Crystal, Symmetry, System, Method, Remark, Result
β-Ga2O3, #12, "In on the Ga site next to Mg on the Ga site (InGa–MgGa), charge 0, spin 1/2, on the Ga site with 6 O at a mean 2.00 Å and the Ga site with 6 O at a mean 2.00 Å, about C1 symmetry, nucleus: O with 3 Ga at 1.85 to 1.93 Å, 2.75 Å from the atom with the most spin", PBEsol on HSE06 geometries, -, Fermi contact hyperfine coupling a_iso of ¹⁷O -3.72 MHz; ¹⁷O dipolar hyperfine coupling T (A∥ = a_iso + 2T) -9.07 MHz; e²qQ/h for ¹⁷O 5.91 MHz; site spin magnetisation (Voronoi-cell integration) 0.056 electrons
amorphous Al2O3/amorphous InGaZn4O7 heterostructure, -, "O atom (bonded to 2 Ga at 1.89 to 1.99 Å, 1 Al at 1.93 Å and 1 Zn at 2.16 Å; 3.0 Å from the defect's centre; 0.9 Å into the amorphous InGaZn4O7 from the interface) at an O vacancy with added F (charge +1; 0.3 Å into the amorphous Al2O3 from the interface) in a stack", HSE06 ΔSCF, atoms' shifts narrowly missed their lab check; one small model of the interface, "E_B(O 1s, with defect) − E_B(O 1s, same atom without defect) 0.77 eV"